Computed values

* zincblende indium monoarsenide (F-43m), hydrogen interstitial defect (H_i), charge +1, no free-carrier scattering: PBEsol (partly with r2SCAN force constants) + T-matrix and Boltzmann transport (remark: the same calculation in r2SCAN missed its lab check on dopants that give free carriers; the defect's scattering is probably a little low; the host's gap nearly or wholly closes in this functional; rough, as an atom is too loosely held to be harmonic) threshold defect concentration (lowering the lattice thermal conductivity at 300 K by 10%) 4.5e+18 cm⁻³, threshold defect concentration (lowering the lattice thermal conductivity at 300 K by 50%) 9.6e+19 cm⁻³
* cluster of 4 Cu atoms on the 2×1-reconstructed Si(100) surface with one Cl adsorbed on each dimer atom, lowest flat-lying form: r2SCAN+rVV10 (remark: an atom lies within the surface; the flat form isn't level) shortest Cu-Cu distance within the cluster 2.30 Å, shortest distance to a surface Cl atom 2.22 Å, net Bader charge on the cluster 0.13 e, net Hirshfeld spin moment on the cluster 0.0 μB, adhesion energy against the free cluster frozen in this shape (positive if bound) 5.12 eV
* polar orthorhombic (Pca21) HfO2 with Sc on 6.25% of the cation sites, compensating vacancies on 1.56% of the O sites and uncompensated vacancies on 1.56% of the O sites, stress-free, one quasi-random Hf30Sc2O62 cell, uniform polarization reversal through the tetragonal structure: HSE06 on r2SCAN+rVV10 geometries computed band gap (at the transition state) 2.5 eV
* Nb,N-codoped monoclinic HfO2 (P21/c) with Nb on 12.5% of cation sites and N on 6.25% of anion sites, stress-free, one quasi-random Hf28Nb4O60N4 cell: r2SCAN+rVV10 density 9.739 g/cm³, effective polar phonon frequency 345 cm-1
* polar orthorhombic (Pca21) ZrO2 with Al on 6.25% of the cation sites and W on 3.12% of the cation sites, stress-free, one quasi-random Zr29Al2WO64 cell, single domain, axis 1 the long one and 3 along the polarization as counted from fluorite: DFT-r2SCAN (remark: not checked against measurements) piezoelectric constant e33 -2.14 C/m², piezoelectric constant e31 -2.70 C/m², piezoelectric constant e32 -2.32 C/m², piezoelectric constant e15 -0.44 C/m², piezoelectric constant e24 0.93 C/m²
* gaseous HfCl(NH2)3, name: triamidochlorohafnium: ωB97M-V without VV10//ωB97X-D3(BJ) dipole moment 2.66 D
* Ru2LaP2 (I4/mmm), r2SCAN structure: r2SCAN + Boltzmann transport with a constant relaxation time (remark: this method missed its lab check on Hall coefficients for a constant mean free path) ordinary weak-field Hall coefficient at 295 K (negative if electron-like) (field along a) 2.00 ×10⁻¹⁰ m³/C, ordinary weak-field Hall coefficient at 295 K (negative if electron-like) (field along c) -4.63 ×10⁻¹⁰ m³/C, ordinary weak-field Hall coefficient at 295 K (negative if electron-like) (averaged over directions) -0.210 ×10⁻¹⁰ m³/C
* gas-phase dissociation RuCp(SiH3)(CO) → RuCp(SiH3) + CO: r2SCAN-D4//ωB97X-D3(BJ) (remark: not checked against measurements) bond dissociation energy at 0 K 3.19 eV
* wurtzite aluminium nitride, nitrogen antisite on the aluminum site (N_Al), charge -1, spin 1/2, about Cs symmetry, nucleus: Al with 4 N at 1.85 to 1.92 Å, 2.98 Å from the atom with the most spin, mean of 2 alike: DFT-HSE06 (remark: the isotropic part lacks core polarization) isotropic ²⁷Al hyperfine coupling a -4.23 MHz, axial ²⁷Al hyperfine coupling b (A∥ = a + 2b) 0.67 MHz
* gas-phase dissociation Ga(O)Me → GaO + CH3: B2GP-PLYP-D3(BJ)//ωB97X-D3(BJ) (remark: not checked against measurements) bond dissociation energy at 0 K 3.12 eV
* gas-phase dissociation n-C3F7OCH3⁺ (in loosely held pieces) → CH3OCF2CFCF3⁺ (rearranged) + F, parent molecule: heptafluoropropyl methyl ether: ωB97M-V//ωB97X-D3(BJ) (remark: not checked against measurements) dissociation energy at 0 K 1.58 eV
* zincblende boron monophosphide, chromium at the boron position (Cr_B), charge +1, 2 unpaired electrons, no free-carrier scattering: HSE06 (partly with r2SCAN force constants) + T-matrix and Boltzmann transport (remark: the same calculation in r2SCAN missed its lab check on dopants that give free carriers; leaves out scattering by the defect's spin or reorientation; from a small supercell, whose images affect the defect strongly) lattice thermal conductivity at 300 K (1e17 defects/cm³) 530 W/(m K), lattice thermal conductivity at 300 K (1e18 defects/cm³) 492 W/(m K), lattice thermal conductivity at 300 K (1e19 defects/cm³) 353 W/(m K), lattice thermal conductivity at 300 K (1e20 defects/cm³) 156 W/(m K), lattice thermal conductivity at 300 K (1e21 defects/cm³) 51.7 W/(m K)
* amorphous indium gallium zinc oxide (In:Ga:Zn = 5:1:6 in atomic ratio) with interstitial hydrogen, charge -1, as a hydroxyl whose O is bonded to Zn at 2.05 Å, In at 2.15 Å, Zn at 2.24 Å, with the next O 2.27 Å from H: DFT-r2SCAN (remark: a learned potential made the glass; this method's wavenumbers just missed their lab check) harmonic O-H stretch wavenumber 3585 cm-1, O-H bond length 0.974 Å, Bader charge of H 0.57 e
* an O vacancy with added H near the interface of amorphous Al2O3 on amorphous In3GaZn2O8, 1.3 Å into the amorphous In3GaZn2O8 from interface 1: DFT-r2SCAN (remark: one site in one model; a metastable level in HSE06; the glass itself may hold the carrier; the passivant doesn't stay bonded at the defect; the same calculation in HSE06 missed its lab check) transition level above valence band of amorphous In3GaZn2O8 (+2/+1) 1.02 eV
* amorphous Si3N4 with 4.3 NH2 and 4.3 NH per nm², HfCl4 adsorbed on a full inhibitor layer of CF3COOH (bound by CF3COOH + NH2* → C2O2F3* + NH3; 3.4 per nm²), 1.16 nm² cell, gas at 10 Pa: transition-state theory on rev-vdW-DF2//r2SCAN+rVV10 (remark: not checked against measurements; one patch of a glass that a learned potential made; the slab has a lower form; with estimated vibrations) log10 of the equilibrium fractional coverage by the intact molecule, ignoring reactions (250 °C) -8.2
* gaseous BiCl2(OtBu): PBE0-D3(BJ) dipole moment 2.71 D, HOMO energy -8.08 eV, computed HOMO-LUMO gap 6.28 eV, zero-point energy 334.8 kJ/mol, standard entropy at 298 K 459 J/(mol K), harmonic wavenumber of the strongest infrared band 961 cm-1
* formation of NH2* and HF* from NH3* and F* on the (001) facet of β-Mo2N terminated by both molybdenum and nitrogen: harmonic transition-state theory on rev-vdW-DF2 (remark: this method missed its lab check on barriers; the program warned about an electronic state; a lower minimum lies just before the saddle) log10 of the forward rate constant in s⁻¹ (200 °C, per site at unit coverages) -0.7, log10 of the forward rate constant in s⁻¹ (300 °C, per site at unit coverages) 1.5, log10 of the forward rate constant in s⁻¹ (400 °C, per site at unit coverages) 3.1
* isolated Cu adatom on Al(111) at an A step (square microfacet): DFT-PBEsol energy at the step's foot relative to the terrace -0.975 eV
* *CH3NCH → *CH3N + *CH on the Si-terminated (110) facet of Mo3Si: RPBE//rev-vdW-DF2 (remark: not checked against measurements) reaction energy (each species adsorbed separately) -0.20 eV
* monoclinic ZrO2 (P21/c), Re on Zr's site, in the growth that favours it most, with chemical potentials relative to the elements of 0 eV for Re and -6.31 eV for Zr: r2SCAN with HSE06 band edges (remark: not checked against measurements) formation energy with Fermi level at valence band top (charge +3) -5.14 eV, formation energy with Fermi level at valence band top (charge +2) -3.65 eV, formation energy with Fermi level at valence band top (charge +1) -1.64 eV, formation energy with Fermi level at valence band top (charge 0) 1.40 eV, formation energy with Fermi level at valence band top (charge -1) 5.89 eV, formation energy with Fermi level in mid gap 0.96 eV
* hydroxylated β-Ga2O3(010), with 5.8 terminal OH and 5.8 bridging OH per nm², C atom (in C2H5S; bonded to 3 H and C) of the adsorbed product of the step OH* + EtSH → SEt* + H2O, coverage 0.73 per nm²: r2SCAN ΔSCF on r2SCAN+rVV10 geometries (remark: not checked against measurements; the product may have lower forms) core-level C 1s binding-energy shift (relative to C bonded to 3 H and C in gaseous EtSH) -1.07 eV, initial-state part of the C 1s shift (relative to C bonded to 3 H and C in gaseous EtSH) 0.14 eV, final-state (screening) part of the C 1s shift (relative to C bonded to 3 H and C in gaseous EtSH) -1.21 eV
* Cl in place of one Si atom 0.3 Å below the Si-terminated C49-TiSi2(021) surface, axes a < c < b, Cl relaxes off the site: r2SCAN+rVV10 on rescaled rev-vdW-DF2 geometries (remark: the same calculation in rev-vdW-DF2 missed its lab check on pure metals; the real surface would probably be partly covered by its own adatoms) substitution energy (Cl taken from gaseous HCl minus ½ H2, Si returned to solid Si) -0.95 eV, segregation energy (from the like site 5.1 Å deep, negative if this site is favored) -3.76 eV
* wurtzite Al0.67Sc0.33N with 8.33% Y on the cation sublattice, stress-free, one quasi-random Al28Sc16Y4N48 cell: DFT-PBEsol (remark: the same calculation in HSE06 missed its lab check) computed band gap (counting any defect levels) 3.1 eV
* NMe3 adsorbed on hydroxylated α-Al2O3(0001), with 15.3 bridging OH per nm², coverage 0.73 per nm², intact: r2SCAN+rVV10 (remark: not checked against measurements) adsorption energy (negative if bound) -0.65 eV